compound, symmetry, method, result, measured
Al1 O4 Ta1, P2/c, r²SCAN, density 7.50 g/cm³; energy above competing phases 9 meV/atom; cohesive energy 7.02 eV/atom, "Al1 O4 Ta1 (alumotantite, Pbcn): density 7.47 g/cm³"
F3 O1 V1, R-3, r²SCAN, density 2.70 g/cm³; energy above competing phases -32 meV/atom; cohesive energy 4.89 eV/atom, "F3 O1 V1 (phase not stated): density 2.459 g/cm³ (293 K, pycnometry)"
B5 Cr2 Si1 V1, Pmm2, r²SCAN, density 4.86 g/cm³; energy above competing phases 119 meV/atom; cohesive energy 5.59 eV/atom; states at Fermi level 0.42 per eV per atom, -
Al1 Fe1 O3, R3c, r2SCAN+U, density 4.68 g/cm³; energy above competing phases 28 meV/atom, -